Simulation summary

Within r²SCAN, an ordered alloy with calcium at a site fraction x = 1/16 on the tungsten sublattice of W (Im-3m, cubic) (uncharged W<sub>15</sub>Ca ordered cell, symmetry Pm-3m) (remark: good to about 1 Å³) is found to have a volume change per Ca atom relative to the pure host of 4.6 Å³.
Within r²SCAN, an O atom (bonded to 3 Ga and 1 Zn; 2.89 Å from the defect) at an O vacancy (charge +2; the missing O was bonded to 1 In, 2 Ga and 1 Zn; nearest metals In at 2.4 Å, Ga at 2.5 Å, Zn at 2.7 Å, Ga at 2.8 Å and Zn at 3.2 Å) in amorphous indium gallium zinc oxide with an atomic ratio of In:Ga:Zn = 1:4:1 (remark: not checked against measurements; a learned potential made the glass; includes a lasting rearrangement of the glass; without the cell's charged background, about 0.2 eV higher per unit of positive charge; with the core hole its sign may differ) is found to have an initial-state O 1s core-level shift (CLS) from the mean O binding energy in the defect-free film of 0.13 eV and a defect-induced initial-state shift in the O 1s binding energy of the same atom of 0.02 eV.
the cleavage of one Al–Cl bond in adsorbed Al(N(CH<sub>3</sub>)<sub>2</sub>)Cl<sub>2</sub> to give adsorbed Al(N(CH<sub>3</sub>)<sub>2</sub>)Cl and Cl on Al-terminated NiAl(100) was studied in harmonic transition-state theory on r2SCAN+rVV10//rev-vdW-DF2 (remark: the same calculation in rev-vdW-DF2 missed its lab check on barriers), where its log10 of the forward rate constant in s⁻¹ at 200 °C equals 9.7, its log10 of the forward rate constant in s⁻¹ at 300 °C equals 10.2, its log10 of the forward rate constant in s⁻¹ at 400 °C equals 10.6, its log10 of the reverse rate constant in s⁻¹ at 300 °C, per site at unit coverages equals 8.5 and its common logarithm of the reaction probability per molecule striking the surface from the gas at 300 °C equals 0.0.
non-centrosymmetric orthorhombic Pca21 HfO<sub>2</sub> with Se on 3.12% of the anion positions (Hf<sub>32</sub>O<sub>62</sub>Se<sub>2</sub> simulation cell under stress-free conditions, homogeneous 180° switching through the Pbcm structure with oxygen crossing the metal-atom planes) was studied in r2SCAN+rVV10 (remark: not checked against measurements), where its energy barrier to polarisation reversal, ΔE<sub>b</sub> equals 105.6 meV per formula unit, its energy of the switched state relative to the initial state, with the dopant sites unchanged equals 0.1 meV per formula unit and its P<sub>sp</sub> (half the switching charge along c) equals 58.5 μC cm⁻².
Substitutional potassium on the gallium site in luzonite Ga<sub>3</sub>AlAs<sub>4</sub> (ordered alloy) was studied in HSE06, where its transition level ε(+/0) measured from the VBM equals 0.28 eV and its transition level ε(+/0) measured down from the CBM equals 1.40 eV.
zinc blende GaN with P on 4.17% of the anion sites (stress-free, Ga48P2N46 cell) was studied in r2SCAN+rVV10 (remark: not checked against measurements), where its lattice parameter a equals 4.528 Å.
Niobium diffusing by the vacancy mechanism in HfB<sub>2</sub> (P6/mmm, hexagonal) (on the Hf sublattice, in a pair with one Hf vacancy) was studied in RPBE on r2SCAN geometries (remark: not checked against measurements; may not be converged with the cell's size), where its impurity–vacancy binding energy (positive if attractive) equals 0.30 eV.
conversion of surface-bound cyclo[C(CHO)CHCHCHCH] to cyclo[C(CO)CHCHCHCH] by O adatoms, with OH* as co-product, on Rh(100) was studied in optB88-vdW//rev-vdW-DF2 (remark: the same calculation in rev-vdW-DF2 missed its lab check), where its barrier height from the separately adsorbed reactants equals 0.94 eV.
an adsorbed Co monomer on a pseudomorphic Rh double layer on Cu(111) was studied in transition-state theory on PBEsol with r2SCAN+rVV10's prefactor (remark: not checked against measurements; a lower route may have been missed; probably depends on the cell's size; the added element's arrangement is assumed; the prefactor is assumed, and may be tenfold off), where its rate per path of the adatom exchange mechanism with a surface-layer atom at 25 °C equals 0.0047 s⁻¹, its rate per path of the adatom exchange mechanism with a surface-layer atom at 100 °C equals 4.3 s⁻¹, its rate per path of the adatom exchange mechanism with a surface-layer atom at 250 °C equals 10000 s⁻¹ and its rate per path of the adatom exchange mechanism with a surface-layer atom at 400 °C equals 790000 s⁻¹.
the gas-phase protolysis Ru(Me-amd)2(CO)2 + (CH3)2NNH2 → Ru(CH3N(CH3)NH)(Me-amd)(CO)2 + HMe-amd (HMe-amd: N,N'-dimethylacetamidine, Me-amd: N,N'-dimethylacetamidinate) was studied in PW6B95-D3(BJ)//ωB97X-D3(BJ) (remark: the same calculation in ωB97M-V missed its lab check on transition metals' reaction enthalpies), where its ΔH<sub>rxn</sub> at 298 K equals 50.0 kJ mol⁻¹.
a single As vacancy near where Al<sub>2</sub>O<sub>3</sub> meets the In-terminated (001) face of InAs (InAs side, 2.0 Å from interface 1, i.e. the upper (001) face of InAs with cation termination meeting Al<sub>2</sub>O<sub>3</sub>) was studied in TASK (remark: one site in one model; a nearby site is lower; a lower state of another sort isn't counted; includes a wider rearrangement of the stack; the defect moves or rebonds away from this site; the same calculation in HSE06 missed its lab check), where its thermodynamic charge transition level ε(+3/+1) referenced to the InAs valence band maximum equals 0.09 eV.
CO adsorbed on Al/Co-terminated CoAl(110) precovered with 6.6 AlCl per nm² (0.91 nm² cell) was studied in optB88-vdW//rev-vdW-DF2 (remark: the same calculation in rev-vdW-DF2 missed its lab check on clean surfaces), where its E<sub>ad</sub> (negative = bound) equals -2.14 eV and its adsorption energy penalty vs. the clean surface (positive = weaker binding) equals 0.09 eV.